First-principles data

Q: What does MACE-MPA-0 (machine-learned potential) give for W replacing Nb (WNb) in Mo7Nb (space group #123) (1 in 4)?
A: The substitutional energy is 0.32 eV.

Task: estimate the MS1 result for Rh replacing Si (RhSi) (4-fold site) in benitoite-type BaSi4O9 (1 in 8) (remark: doubtful: it includes the strain energy of another functional's geometry).
Answer: substitutional energy 8.03 eV

Q: What does DFT-r2SCAN give for Ga substituting for Zn in Ba3Mg2Zn (space group P4/mmm) (1 in 4)?
A: The substitutional energy is -0.51 eV.

Task: estimate the r2SCAN+D3(BJ) result for Cl substituting for Se in a sheet of Pd2Te2SeS (1 in 4).
Answer: substitutional energy -0.36 eV

Q: What does AM05 give for Sn replacing As (SnAs) (site 4 of 4) in AlIn6P3As4 (space group #8) (1 in 12) (remark: doubtful: it includes the strain energy of another functional's geometry)?
A: The substitutional energy is 0.41 eV.

Q: What does DFT-PBEsol give for I substituting for S (site 2 of 3) in Sr2SiS4 (space group P21/m) (1 in 16)?
A: The substitutional energy is 1.53 eV.

Task: estimate the PET-MAD-S 1.6+D3(BJ) (machine-learned potential) result for I substituting for Se (next to 4 Cd) in Cd2ZnS2Se (space group R3) (1 in 4).
Answer: substitutional energy 0.75 eV

Task: estimate the BEEF-vdW result for Sb replacing S (SbS) (site 3 of 8) in Sn3NbS8 (space group #156) (1 in 24) (remark: doubtful: the cells may differ in a second way, such as a distortion that only some of them made, so their differences needn't come from the stated change).
Answer: substitutional energy 2.09 eV

Task: estimate the PET-OMAD-S (machine-learned potential) result for Ca substituting for Sr in SrPt4Ga2Al (space group R-3m) (1 in 4).
Answer: substitutional energy -0.01 eV

Task: estimate the MACE-MPA-0 (machine-learned potential) result for C substituting for O (site 1 of 2) in Zr4O (space group R-3) (1 in 6).
Answer: substitutional energy 4.09 eV

Task: estimate the DFT-r2SCAN result for Al replacing Zn (AlZn) (site 1 of 2) in ordered Cd0.25Hg0.375Zn0.375S (space group #81) (1 in 6).
Answer: substitutional energy -0.16 eV

Task: estimate the DFT-PBEsol result for Sb substituting for Se in wurtzite MgSe (space group P63mc) (1 in 24).
Answer: substitutional energy 3.45 eV

Task: estimate the OFR2 result for Li replacing Sn (LiSn) in Sn2Ir (space group #225) (1 in 16) (remark: doubtful: it includes the strain energy of another functional's geometry).
Answer: substitutional energy 0.07 eV

Q: What does r2SCAN+SOC give for Cl replacing N (ClN) (3-fold site) in Hf3BaN4 (space group #194) (1 in 24) (remark: doubtful: it includes the strain energy of another functional's geometry)?
A: The substitutional energy is 1.94 eV.

Q: What does DFT-r2SCAN give for Pb replacing In (PbIn) (10-fold site) in In2La3Ba (space group #26) (1 in 8)?
A: The substitutional energy is -0.40 eV.

Q: What does DFT-PBEsol give for Cl replacing Se (ClSe) in Ga2SrSe2Te2 (space group #66) (1 in 8)?
A: The substitutional energy is -0.03 eV.

Q: What does DFT-HSE06 give for Ru replacing Si (RuSi) in CaF2-type nickel disilicide (1 in 16) (remark: doubtful: it includes the strain energy of another functional's geometry)?
A: The substitutional energy is 0.45 eV.

Q: What does r2SCAN+rVV10 give for N substituting for O (2-fold site) in KLiSO4 (space group P63) (1 in 24) (remark: doubtful: it includes the strain energy of another functional's geometry)?
A: The substitutional energy is 5.35 eV.

Q: What does r2SCAN+D3(BJ) give for As substituting for Te (next to 3 Ta) in TaW3Se6Te2 (space group P3m1) (1 in 6)?
A: The substitutional energy is 0.56 eV.

Q: What does r2SCAN+SOC give for Te replacing S (TeS) (site 1 of 4) in ordered In0.75Ga0.25S (space group #10) (1 in 16) (remark: doubtful: it includes the strain energy of another functional's geometry)?
A: The substitutional energy is 0.98 eV.

Q: What does DFT-r2SCAN give for Zn replacing Hf (ZnHf) in CdI2-type hafnium(IV) telluride (1 in 9) (remark: doubtful: it includes the strain energy of another functional's geometry)?
A: The substitutional energy is 3.32 eV.

Task: estimate the vdW-DF result for As substituting for Se (site 3 of 3) in Nb2W2S5Se3 (space group P1) (1 in 6) (remark: doubtful: it includes the strain energy of another functional's geometry).
Answer: substitutional energy 1.41 eV

Q: What does DFT-PBEsol give for Al replacing Sn (AlSn) (site 2 of 2) in ordered Sr0.25Ca0.75SnO3 (space group #6) (1 in 8)?
A: The substitutional energy is -0.98 eV.

Q: What does DFT-HSE06 give for Cu replacing Ni (CuNi) in BiNiTe (space group #31) (1 in 8)?
A: The substitutional energy is 0.48 eV.

Task: estimate the MS-B86bl result for S substituting for O (site 1 of 4) in CaGa4O7 (space group C2/c) (1 in 14) (remark: doubtful: it includes the strain energy of another functional's geometry).
Answer: substitutional energy 2.79 eV

Q: What does DFT-r2SCAN give for Sn replacing Bi (SnBi) (site 2 of 2) in ZrBi2SrO6 (space group #146) (1 in 8)?
A: The substitutional energy is 0.43 eV.

Q: What does DFT-HSE06 give for Ti replacing Mo (TiMo) in Ni2CoMoSi5 (space group #119) (1 in 5)?
A: The substitutional energy is -1.90 eV.

Q: What does PET-MAD-S 1.6 (machine-learned potential) give for Cl replacing F (ClF) in cubic scandium(III) fluoride (1 in 24)?
A: The substitutional energy is 2.87 eV.

Task: estimate the DFT-PBEsol result for N replacing Ge (NGe) (site 2 of 7) in SnGe11 (space group #146) (1 in 44).
Answer: substitutional energy 2.13 eV

Q: What does r2SCAN+SOC give for Sb replacing Ge (SbGe) (site 2 of 7) in Ge7SSe3Te3 (space group #8) (1 in 28) (remark: doubtful: it includes the strain energy of another functional's geometry)?
A: The substitutional energy is 0.81 eV.

Q: What does DFT (LDA) give for Hf replacing Sr (HfSr) (14-fold site) in Al6Sr5 (space group #187) (1 in 20) (remark: doubtful: it includes the strain energy of another functional's geometry)?
A: The substitutional energy is 0.67 eV.

Task: estimate the DFT-PBEsol result for Be substituting for Cu in Ba2CuO3 (space group Immm) (1 in 5) (remark: doubtful: a missing or small moment may come from starting with too little spin, or none).
Answer: substitutional energy -2.72 eV